Computed values

## α-cristobalite SiO2(101) with 4.9 single silanols per nm², band of the Si-O stretch of OH bonded to Si (mixed with the motion of the slab's own bonds; the highest in wavenumber of 3 such; one mode per cell) at the reacting site after the step O-H* + Si(nPr)(OMe)3 → O-Si(OMe)3* + C3H8, 1.6 nm² cell
r²SCAN+rVV10 results
remark: such values missed their lab check in r2SCAN+rVV10; the product may have lower forms
harmonic wavenumber: 1007 cm-1
harmonic wavenumber with D in place of H: 975 cm-1

## amorphous InGaZnO4 with 6.9 OH per nm², band of the symmetric C-H stretch of CH3 bonded to C (one mode per cell) at the reacting site after the step O-H* + ZnEt2 → O-ZnEt* + C2H6, 1.2 nm² cell
rev-vdW-DF2 results
remark: such values missed their lab check in r2SCAN+rVV10; one small patch, and a learned potential made the glass; the product may have lower forms
harmonic wavenumber: 2915 cm-1

## (0001) surface of β-Si3N4 bearing 6.0 NH2 and 6.0 NH per square nanometer, gain peak (mostly the bend of NH bonded to two Si) in the infrared difference spectrum (after less before, reacting groups only, field normal to the surface, 20 cm-1 line width) of the step N-H* + N-HfCl3* → (N)2HfCl2* + HCl (earlier: HfCl4 binds at N-H and loses Cl as HCl), 1.5 nm² cell
r²SCAN+rVV10 results
remark: such values missed their lab check in r2SCAN+rVV10; the product may have lower forms
harmonic wavenumber: 1193 cm-1

## Ru(0001), with a quarter layer of O in hcp hollows (2×2), band of the antisymmetric Ru-C stretch of CH bonded to two C and Ru (mixed with the skeletal bend at CH bonded to two C and Ru; the higher in wavenumber of 2 such; one mode per cell) at the reacting site after the step RuCp2 → C10H9Ru* + H* (RuCp2 dissociates at a C-H bond of a ring), 1.0 nm² cell
rev-vdW-DF2 results
remark: such values missed their lab check in r2SCAN+rVV10; the product may have lower forms
harmonic wavenumber: 452 cm-1

## clean SnO2(110) (rutile), band of the symmetric Hf-O stretch of O bonded to Hf and two Sn (mixed with the skeletal bend at Sn bonded to six O; one mode per cell) at the reacting site after the step HfCl4 → HfCl3* + Cl*, 1.3 nm² cell
r²SCAN+rVV10 results
remark: such values missed their lab check in r2SCAN+rVV10; the product may have lower forms
harmonic wavenumber: 647 cm-1

## C [Fd-3m], Ge on C's site next to interstitial H, charge +1, C1 symmetry, local vibrational mode: the highest of 2, an asymmetric C-H-C stretch
DFT-r2SCAN results
remark: rough, as the stretch pulls hard on its neighbours
harmonic wavenumber: 3141 cm-1
harmonic wavenumber (96-site cell, one k-point): 3121 cm-1
harmonic wavenumber (D in place of the defect's H): 2251 cm-1

## bare Si(001)-2×1, band of the bend of GeH bonded to Ge and two Si (2 modes per cell) at the reacting site after the step SiHCl3(g) → SiCl3* + H* (at the two atoms of one dimer (bare Ge and bare Ge)), 2.4 nm² cell
DFT-PBEsol results
remark: the product may have lower forms
harmonic wavenumber (intensity-weighted mean): 533 cm-1

## wurtzite ZnO [P63mc], Cu on Zn's site next to interstitial Li, charge 0, Cs symmetry, local vibrational mode: the highest of 7, mostly of atoms other than the defect's Li
PBEsol at r²SCAN's lattice results
remark: its lab check passed, but had no case like this
harmonic wavenumber: 668 cm-1